Computed values

Crystal & Symmetry & Method & Remark & K0 [GPa] \\
\hline
tetragonal In2 Sb1 Te1 & P4/mmm & DFT-PBEsol & - & 54 \\
tetragonal Au1 Y1 Zr2 & P4mm & DFT-PBEsol & - & 87 \\
trigonal Li2 Pb1 Se2 & P3̄m1 & DFT-PBEsol & - & 43 \\
hexagonal Al3 Co1 Si2 Y3 & P6̄2m & DFT-PBEsol & - & 102 \\
orthorhombic Ni2 Si1 Ti2 & Immm & DFT-PBEsol & - & 182 \\
tetragonal Al1 Ru1 W2 & I4/mmm & SevenNet-l3i5 (machine-learned potential) & doubtful: the cell is unstable against strain in DFT & 257 \\
tetragonal Ca3 S4 Sr1 & P4/mmm & PET-OMat-S (machine-learned potential) & - & 55 \\
cubic Mn4 Ta1 Ti1 & F4̄3m & DFT-PBEsol & - & 225 \\
Sr2ZrSnO6 & C2/m & rigid-ion Morse (force field) & - & 156 \\
monoclinic As1 Na1 O6 Ti2 & C2/m & MACE-MPA-0 (machine-learned potential) & - & 70 \\
orthorhombic In2 O5 Sn1 & Cmcm & PET-OMAD-S (machine-learned potential) & - & 146 \\
rhombohedral F6 Pd1 Ru1 & R3̄ & SevenNet-0 (machine-learned potential) & - & 17 \\
orthorhombic LaTaO₄ & - & DFT-PBEsol & - & 133 \\
triclinic Ge8 Pb3 Si1 & P1 & DFT-PBEsol & - & 53 \\
rhombohedral S1 Se1 Sr2 & R3̄m & PET-OMAD-S (machine-learned potential) & - & 49 \\
monoclinic As4 Co1 Rh3 & Pm & PET-OMat-S (machine-learned potential) & - & 153 \\
TaNbGe2Si2 & Amm2 & PET-MAD-S 1.6 (machine-learned potential) & - & 148 \\
orthorhombic Be1 Cd4 Se1 Te4 & Imm2 & PET-OMat-S (machine-learned potential) & - & 40 \\
orthorhombic Cd2 Hg1 S2 Se1 & Imm2 & DFT-PBEsol & - & 58 \\
Ti2Ru3 & I4/mmm & DFT-PBEsol & - & 244 \\
tetragonal Be2 N2 Sr1 & I4/mcm & DFT-r2SCAN & - & 113 \\
Zn4SeS2Te & Pmm2 & rVV10 & - & 27 \\
tetragonal Cu2 Ti3 & I4/mmm & EAM (force field) & - & 107 \\
rhombohedral Al1 In4 Sb5 & R3m & DFT-PBEsol & - & 44 \\
trigonal C3 Hf1 Sn2 & P3m1 & MACE-MPA-0 (machine-learned potential) & - & 126 \\
monoclinic Au1 Sb1 & P2₁/m & DFT-PBEsol & - & 104 \\
Ti4C3N & P4/mmm & PET-MAD-S 1.6 (machine-learned potential) & - & 253 \\
CdZn3Se3Te & Cm & DFT-PBEsol & - & 55 \\
trigonal Al4 As6 B1 In1 & P3m1 & SevenNet-0 (machine-learned potential) & - & 65 \\
tetragonal Ag2 Pb1 S4 Sr1 & I4̄2m & DFT-r2SCAN & - & 49 \\
TaVPd10 & C2/m & DFT-PBEsol & - & 213 \\
cubic Ga1 Ti6 Zn1 & Pm3̄ & PET-OMAD-S (machine-learned potential) & - & 114 \\